Calculated properties

SG4 predicts that Pb1 S1 Se1 Ta1 (#12) (remark: doubtful: it includes the strain energy of another functional's geometry) has a mixing energy relative to TaPbSe2 and TaPbS2 in the P63/mmc structure of 4.717 meV per atom.